Calculations on a defect pair of Si at the Hf position and a vacant O site (Si_{Hf}–Va_{O}) in m-hafnium(IV) oxide (O site with Hf coordination number 3 and average bond distance 2.08 Å, supercell moment 0 μB for charge 0, 1 μB for charge -1) with HSE06 hybrid DFT (remark: the host also self-traps holes; such energies were too low in their lab check) yield a vertical emission energy if radiative (hole capture at charge -1) of 3.37 eV.